the study of a defect in DD-RSH-CAM (with r2SCAN+rVV10's lattice and size correction) run on Hg2CdS3 (Cc), S vacancy finished: distance of the anion vacancy's deepest level from a band edge, by DD-RSH-CAM = 0.08 eV, defect's donor level by DD-RSH-CAM, below the conduction-band bottom = 0.08 eV
r²SCAN run on HfMo2Al4 (#139) finished: volume = 16.2 Å³ per atom
r2SCAN+rVV10 run on CaIn2Se4 (#66) finished: shear modulus = 19 GPa, Young's modulus = 48 GPa
r2SCAN+rVV10 run on In8Se (#139) finished: density = 7.14 g/cm³, energy above competing phases = 91 meV/atom, cohesive energy = 2.71 eV/atom, states at Fermi level = 0.43 per eV per atom
r2SCAN+rVV10 run on GdAuTe2 (P3m1) finished: net moment = 0.00 μB per atom
HSE06+D3 run on (NH4)8(TeBr5Cl)(TeBr6)3 (P4mm) finished: energy of formation = -0.56 eV per atom
r²SCAN run on tetragonal diiron boride finished: density = 7.42 g/cm³, energy above competing phases = -28 meV/atom, cohesive energy = 5.41 eV/atom, states at Fermi level = 0.51 per eV per atom [experimental value: density = 7.43 g/cm³]
r²SCAN run on BaSrO2 (#166), (10-14) slab finished: ionization potential = 3.50 eV
HSE run on Ca7MgV8O16 (C2/m) finished: largest atomic moment = 2.20 μB, magnetisation = 0.00 T, lead of parallel spins over the best other order = -142 meV per magnetic atom
r²SCAN run on In2Se2S (#109) finished: volume = 34.0 Å³ per atom
r²SCAN run on Ti4N (Pmna), (010) surface (remark: on (010), with the saddle 1.07 eV below the gas) finished: barrier to splitting gaseous H2O in r2SCAN = 0.00 eV
r2SCAN+rVV10 run on HfZr3O (#221), (111) slab finished: surface energy = 2.10 J/m²
r²SCAN run on wolframite InTaO4 (P2/c) finished: static permittivity = 17.0
r²SCAN run on Lu17Al6WO36 (#1) finished: bulk modulus = 178 GPa
a fit to the RPA's screening (on r2SCAN's bands) run on La2MgO4 (#64) finished: inverse range of the screening = 1.42 Å⁻¹
r2SCAN+rVV10 run on Ag2SnSe2S (#36), (100) slab finished: semilocal electron affinity = 5.10 eV, semilocal ionisation energy = 5.42 eV
r2SCAN+U with independent particles and HSE06's gap, where absorption reaches 1 per μm run on LaNiB3O7 (Cmme), gap: HSE06, wavelength: 589, thickness: 500 (remark: by direct transitions alone, 0.16 eV above the indirect gap) finished: photon energy at which absorption reaches 1 per μm = 5.29 eV
r2SCAN+rVV10 run on CrB-type vanadium monoboride, (130) slab finished: surface energy = 4.40 J/m²
the study of doping limits (r2SCAN, against HSE06's band edges) run on AgCu2PSe4 (I-42m) finished: n-type doping limit below the conduction-band bottom = 0.81 eV, p-type doping limit above the valence-band top = -0.75 eV
r²SCAN run on Mg8NbPd40Sb7 (#139) finished: energy of formation = -0.48 eV per atom
HSE run on cubic double perovskite Ba2ScTaO6 finished: complexity factor of the electrons in HSE06 = 2.2, electron mass in HSE06, in the lightest direction = 0.68 mₑ, electron mass in HSE06, in the heaviest direction = 0.68 mₑ, least vertical distance from the electrons' band to the next, near its edge, in HSE06 = 0.00 eV, assured complexity factor of the electrons in HSE06 = 2.2, assured density-of-states mass of the electrons in HSE06 = 1.16 mₑ
the study of a defect (r2SCAN, against HSE06's band edges) run on BaSn3O4 (P-62c), interstitial Ga finished: defect's formation energy in mid-gap, under the growth that favours it = 2.68 eV, interstitial's formation energy in mid-gap, from its element = 1.61 eV
r²SCAN run on Nb5N6 (#193), (10-12) slab (remark: on (10−12), next to Nb) finished: barrier to splitting adsorbed CH4 in r2SCAN = 0.70 eV, barrier to splitting gaseous CH4 in r2SCAN = 0.496 eV, energy of CH4's fragments side by side in r2SCAN = -0.50 eV, transition-state energy for splitting CH4 in r2SCAN = 0.50 eV
r2SCAN+rVV10 run on Ti4SiC2 (#63) finished: energy of formation = -0.90 eV per atom